Calculated properties

Within HSE06, Ga2O5Zn2 [R3m] is found to have a calculated smallest direct gap of 3.007 eV.
Within PET-MAD-S 1.6 (machine-learned potential), AlGa3NSb3 [Pm] is found to have an E_form of -0.10 eV atom⁻¹.
AlAs2Ga2InSb2 [Cm] (ε = -3% along [001], all other strain components zero) was studied in r2SCAN, where its minimum optical phonon frequency ω_min at the Γ point (imaginary modes negative) equals 47.04 1/cm.
AsBaCu [P-6m2] was studied in PET-OMAD-S (machine-learned potential), where its elastic constant C44 equals 25.64 GPa, its Poisson's ratio ν_H in the Hill approximation equals 0.262, its isotropic aggregate V_P equals 3.911 km/s, its isotropic aggregate V_S equals 2.222 km/s and its elastic Debye temperature θ_D equals 253.8 K.
HfZr2TiO8 [P-42m] (+1% biaxial strain in the (100) plane) was studied in optB86b-vdW, where its calculated band-gap energy equals 3.39 eV.
Within PET-OMat-S (machine-learned potential), orthorhombic Cu2GeSe3 [Imm2] (-1% biaxial strain in the (010) plane) is found to have a minimum optical phonon frequency ω_min at the Γ point (imaginary modes negative) of 50.72 1/cm.
Within r2SCAN, BP2Ru3Ti3 [P-62m] is found to have a density of states N(E) averaged over approximately E_F ± 0.2 eV of 0.629 states/eV per atom.
AsB3PSb [P3m1] (uniaxial strain ε = -0.8% along [0001]) was studied in r2SCAN, where its E(ε) − E(0) equals 0.989 meV/atom and its uniaxial stress (+ tensile, − compressive) equals -2.668 GPa.
CoCrSe2 [P-31m] was studied in PBEsol (remark: doubtful), where its ρ_calc equals 7.064 g/cc, its average distance from each atom to its closest neighbor equals 2.510 Å, its a-axis lattice constant equals 6.378 Å, its unit-cell edge length c equals 5.383 Å and its mean distance d_avg of the 6 nearest atoms from the Co site equals 2.512 Å.
BrIK4O [I4mm] was studied in MACE-MPA-0 (machine-learned potential), where its bulk modulus B equals 14 GPa.
CaIO6Tl [P312] was studied in r2SCAN+D3(BJ)-ATM, where its minimum optical phonon frequency ω_min at the Γ point (imaginary modes negative) equals 46.07 1/cm, its mean electronic dielectric constant ε_∞ equals 3.688 and its mean long-wavelength refractive index equals 1.921.
Within PET-OMat-S (machine-learned potential), ordered Ta0.5Nb0.5Mo4 [Cmmm] is found to have an isotropic aggregate V_S of 3.070 km/s and an elastic Debye temperature θ_D of 403.9 K.